First-principles data

With RPBE//r2SCAN+rVV10, we obtain for the reaction O-Zr(NMe2)(OH)2* + H2O → O-Zr(OH)3* + HNMe2 (co-reactant's ligand exchange; following O-H* + Zr(NMe2)4 → O-Zr(NMe2)3* + HNMe2 and then O-Zr(NMe2)3* + H2O → O-Zr(NMe2)2(OH)* + HNMe2 and then O-Zr(NMe2)2(OH)* + H2O → O-Zr(NMe2)(OH)2* + HNMe2; the grafted Zr is bonded to one O and one OH of the surface) on OH-terminated α-cristobalite SiO2(101) with 4.9 OH nm⁻² as single silanols (computational cell spanning 1.63 nm^2) (remark: r2SCAN+rVV10 missed its lab check on barriers) an activation barrier (from the adsorbed state) of 0.43 eV, a transition-state energy (relative to the separated reactants) of 0.05 eV, a reverse barrier (from the adsorbed products) of 0.88 eV and an overall barrier (largest rise from any state to a later one, desorption included) of 0.43 eV.

Calculations on a hydrogen interstitial complexed with lanthanum replacing hafnium (H_{i}–La_{Hf}) in m-hafnium(IV) oxide (charge 0, atom: O with 2 Hf at 1.98 to 2.10 Å and 1 La at 2.24 Å, 2.2 Å from the defect) with r2SCAN ΔSCF (remark: such values missed their lab check) yield a core-level O 1s binding-energy shift (relative to the same site in the perfect crystal) of -0.37 eV, a core-level O 1s binding-energy shift (relative to the mean over O's sites in the perfect crystal) of -0.62 eV, an initial-state part of the O 1s shift (relative to the same site in the perfect crystal) of -0.35 eV and a final-state (screening) part of the O 1s shift (relative to the same site in the perfect crystal) of -0.02 eV.